Relaxed structures from a DFT study of InMe3 adsorbed on fluorinated MgO(111), with 13.1 bridging F per nm²

They can include metastable forms and reference structures, such as a clean host or a free molecule. Learned potentials proposed many of the starting structures, and made any amorphous part.

A slab (C3F24H9InMg36O24), relaxed in r2SCAN+rVV10 with the first 24 atoms held:
97
Lattice="10.2758 0 0 -5.1379 8.8991 0 0 0 28" pbc="T T F"
F 3.424 0.003 5
F 8.561 0.003 5
F 0.855 1.486 5
F 5.992 1.486 5
F -1.715 2.969 5
F 3.424 2.969 5
F 0.855 4.452 5
F 5.992 4.452 5
F -1.714 5.936 5
F 3.424 5.936 5
F -4.283 7.419 5
F 0.855 7.419 5
Mg -0.002 0.003 5.961
Mg 5.136 0.003 5.961
Mg 2.567 1.486 5.961
Mg 7.705 1.486 5.961
Mg -0.002 2.969 5.961
Mg 5.136 2.969 5.961
Mg -2.571 4.452 5.961
Mg 2.567 4.452 5.961
Mg -0.002 5.936 5.961
Mg 5.136 5.936 5.961
Mg -2.571 7.419 5.961
Mg 2.567 7.419 5.961
O 1.711 0.003 7.177
O 6.849 0.003 7.176
O -0.858 1.486 7.177
O 4.279 1.486 7.178
O 1.711 2.969 7.177
O 6.849 2.969 7.176
O -0.858 4.451 7.178
O 4.28 4.452 7.176
O -3.427 5.935 7.176
O 1.711 5.935 7.176
O -0.858 7.419 7.176
O 4.28 7.42 7.178
Mg 3.424 0.002 8.389
Mg 8.56 0.003 8.389
Mg 0.855 1.486 8.388
Mg 5.993 1.486 8.388
Mg 3.424 2.97 8.388
Mg 8.561 2.969 8.388
Mg 0.855 4.453 8.389
Mg 5.992 4.452 8.388
Mg -1.714 5.936 8.388
Mg 3.423 5.935 8.388
Mg -4.283 7.418 8.388
Mg 0.855 7.419 8.389
O 0.002 0.008 9.605
O 5.136 0.003 9.598
O 2.561 1.487 9.605
O 7.705 1.486 9.598
O 0.001 2.963 9.605
O 5.136 2.969 9.598
O -2.571 4.452 9.598
O 2.568 4.452 9.598
O -0.002 5.935 9.598
O 5.136 5.936 9.598
O -2.571 7.418 9.598
O 2.567 7.418 9.598
Mg 6.848 0.002 10.819
Mg 4.284 1.486 10.814
Mg 9.411 1.486 10.812
Mg 1.714 2.975 10.812
Mg 6.848 2.97 10.817
Mg -0.86 4.455 10.814
Mg 4.281 4.453 10.817
Mg -3.427 5.934 10.817
Mg 1.711 5.936 10.819
Mg -0.857 7.418 10.819
Mg 4.278 7.415 10.814
Mg -3.424 8.896 10.812
F 3.424 0.007 11.764
F 8.565 0 11.764
F 0.855 1.486 11.819
F 5.994 1.487 11.774
F -1.712 2.972 11.77
F 3.424 2.965 11.77
F 0.851 4.451 11.764
F 5.992 4.452 11.775
F -1.716 5.936 11.774
F 3.424 5.934 11.774
F 0.855 7.418 11.775
F 5.989 7.42 11.77
H 8.44 1.894 14.101
H 2.559 3.614 14.099
H -3.285 7.849 14.098
H 3.217 0.033 14.445
H 8.696 0.17 14.444
H 0.938 4.255 14.443
In 0.858 1.486 14.589
C 8.987 1.182 14.72
C 1.67 3.497 14.719
C -2.944 8.677 14.719
H 8.686 1.351 15.757
H 1.967 3.672 15.756
H -2.942 8.33 15.756

A slab (C3F24H9InMg36O24), relaxed in r2SCAN+rVV10 with the first 24 atoms held:
97
Lattice="10.2758 0 0 -5.1379 8.8991 0 0 0 28" pbc="T T F"
F 3.424 0.003 5
F 8.561 0.003 5
F 0.855 1.486 5
F 5.992 1.486 5
F -1.715 2.969 5
F 3.424 2.969 5
F 0.855 4.452 5
F 5.992 4.452 5
F -1.714 5.936 5
F 3.424 5.936 5
F -4.283 7.419 5
F 0.855 7.419 5
Mg -0.002 0.003 5.961
Mg 5.136 0.003 5.961
Mg 2.567 1.486 5.961
Mg 7.705 1.486 5.961
Mg -0.002 2.969 5.961
Mg 5.136 2.969 5.961
Mg -2.571 4.452 5.961
Mg 2.567 4.452 5.961
Mg -0.002 5.936 5.961
Mg 5.136 5.936 5.961
Mg -2.571 7.419 5.961
Mg 2.567 7.419 5.961
O 1.711 0.003 7.178
O 6.848 0.003 7.178
O -0.858 1.486 7.176
O 4.28 1.486 7.178
O 1.711 2.968 7.178
O 6.849 2.969 7.176
O -0.858 4.452 7.176
O 4.28 4.452 7.176
O -3.426 5.936 7.178
O 1.711 5.935 7.176
O -0.858 7.419 7.178
O 4.28 7.419 7.176
Mg 3.423 0.003 8.388
Mg 8.562 0.003 8.388
Mg 0.854 1.486 8.389
Mg 5.993 1.487 8.389
Mg -1.714 2.969 8.389
Mg 3.424 2.97 8.389
Mg 0.854 4.452 8.388
Mg 5.992 4.452 8.388
Mg -1.714 5.935 8.389
Mg 3.424 5.935 8.388
Mg -4.284 7.419 8.389
Mg 0.855 7.418 8.388
O -0.002 0.002 9.599
O 5.13 0.002 9.605
O 2.571 1.48 9.606
O 7.705 1.486 9.598
O -0.002 2.969 9.598
O 5.136 2.969 9.599
O -2.571 4.452 9.598
O 2.567 4.452 9.598
O -0.001 5.935 9.599
O 5.136 5.935 9.598
O -2.568 7.424 9.605
O 2.567 7.419 9.598
Mg 1.705 0.002 10.814
Mg 6.853 0.003 10.814
Mg -0.859 1.486 10.819
Mg 4.283 1.49 10.815
Mg 1.709 2.972 10.814
Mg 6.849 2.97 10.82
Mg -0.858 4.451 10.82
Mg 4.28 4.453 10.818
Mg 1.712 5.935 10.817
Mg 6.847 5.932 10.813
Mg -0.855 7.412 10.812
Mg 4.279 7.418 10.818
F 3.424 0 11.82
F 8.562 0.002 11.774
F 0.858 1.488 11.768
F 5.993 1.482 11.767
F -1.714 2.969 11.776
F 3.419 2.968 11.769
F 0.855 4.453 11.774
F 5.991 4.452 11.774
F -1.718 5.937 11.767
F 3.424 5.935 11.775
F -4.28 7.415 11.768
F 0.856 7.423 11.768
H 4.17 2.583 14.175
H 0.217 6.899 14.176
H -4.348 8.124 14.229
H 0.881 0.996 14.344
H 5.642 1.614 14.407
H -1.36 6.106 14.391
In -1.703 8.848 14.61
C 1.269 0.059 14.741
C 4.617 1.767 14.743
C -0.718 6.915 14.736
H 0.994 0.002 15.797
H 4.647 2.073 15.792
H -0.477 6.731 15.787

A slab (C3F24H9InMg36O24), relaxed in r2SCAN+rVV10 with the first 24 atoms held:
97
Lattice="10.2758 0 0 -5.1379 8.8991 0 0 0 28" pbc="T T F"
F 3.424 0.003 5
F 8.561 0.003 5
F 0.855 1.486 5
F 5.992 1.486 5
F -1.715 2.969 5
F 3.424 2.969 5
F 0.855 4.452 5
F 5.992 4.452 5
F -1.714 5.936 5
F 3.424 5.936 5
F -4.283 7.419 5
F 0.855 7.419 5
Mg -0.002 0.003 5.961
Mg 5.136 0.003 5.961
Mg 2.567 1.486 5.961
Mg 7.705 1.486 5.961
Mg -0.002 2.969 5.961
Mg 5.136 2.969 5.961
Mg -2.571 4.452 5.961
Mg 2.567 4.452 5.961
Mg -0.002 5.936 5.961
Mg 5.136 5.936 5.961
Mg -2.571 7.419 5.961
Mg 2.567 7.419 5.961
O 1.711 0.003 7.176
O 6.849 0.002 7.178
O -0.858 1.486 7.176
O 4.28 1.486 7.176
O 1.711 2.97 7.178
O 6.849 2.969 7.176
O -0.859 4.452 7.176
O 4.279 4.453 7.178
O 1.711 5.936 7.178
O 6.847 5.936 7.178
O -0.859 7.419 7.176
O 4.279 7.419 7.178
Mg 3.423 0.003 8.389
Mg 8.561 0.005 8.389
Mg 0.855 1.487 8.389
Mg 5.993 1.486 8.389
Mg -1.715 2.969 8.389
Mg 3.424 2.968 8.389
Mg 0.853 4.452 8.389
Mg 5.993 4.452 8.389
Mg -1.715 5.936 8.389
Mg 3.423 5.936 8.386
Mg -4.282 7.42 8.388
Mg 0.853 7.42 8.388
O -0.001 0.004 9.596
O 5.137 0.002 9.6
O 2.567 1.488 9.6
O 7.705 1.485 9.599
O -0.001 2.97 9.599
O 5.136 2.968 9.596
O 2.57 4.457 9.605
O 7.704 4.453 9.599
O -0.004 5.936 9.595
O 5.13 5.936 9.605
O -2.572 7.419 9.6
O 2.57 7.414 9.605
Mg 1.712 0.006 10.816
Mg 6.849 0.003 10.823
Mg -0.856 1.489 10.817
Mg 4.281 1.484 10.816
Mg 1.71 2.97 10.823
Mg 6.85 2.967 10.817
Mg 4.283 4.448 10.807
Mg -0.861 4.453 10.817
Mg -3.427 5.935 10.823
Mg 1.705 5.935 10.806
Mg -0.861 7.419 10.816
Mg 4.282 7.424 10.806
F 3.423 0.003 11.775
F 8.568 0.001 11.765
F 0.855 1.486 11.775
F 5.991 1.486 11.775
F -1.715 2.97 11.774
F 3.43 2.971 11.77
F 5.987 4.448 11.766
F 0.853 4.459 11.765
F -1.715 5.936 11.775
F 3.423 5.937 11.816
F 0.853 7.412 11.769
F 5.987 7.424 11.769
H 2.553 3.371 14.132
H 1.596 7.997 14.126
H 6.08 6.526 14.157
H 1.125 4.401 14.384
H 5.904 4.771 14.379
H 3.202 8.716 14.382
In 3.408 5.96 14.591
C 2.143 4.197 14.713
C 5.566 5.748 14.722
C 2.515 7.937 14.709
H 2.106 3.879 15.758
H 5.855 5.856 15.771
H 2.256 8.13 15.754

The free adsorbate (C3H9In), relaxed in r2SCAN+rVV10:
13
C3H9In
In 0 0 -0.016
C 1.351 -1.698 -0.009
H 1.281 -2.216 0.95
H 2.386 -1.397 -0.163
H 1.069 -2.41 -0.786
C -2.145 -0.321 -0.005
H -2.402 -1.37 -0.143
H -2.62 0.267 -0.792
H -2.559 0.015 0.948
C 0.794 2.018 -0.004
H 1.282 2.213 0.954
H 1.549 2.133 -0.783
H 0.015 2.764 -0.152
